First-principles data

formula  space group  case  method  result
InGa2Sb2As  Imm2  -  GGA-PBEsol  B0 53 GPa
SnGe3  P3m1  +2.4% uniaxial strain along [0001]  GGA-PBEsol  mean atomic volume 26.1 A^3/atom